Simulation summary

According to r2SCAN+rVV10, Ba2La2Sb3 [I213] has a net magnetic moment μ of 0.13 Bohr magnetons per atom.
According to r2SCAN meta-GGA, Sr$_{2}$SiO$_{4}$ [Pnma] has a net magnetic moment μ of 0.00 Bohr magnetons per atom.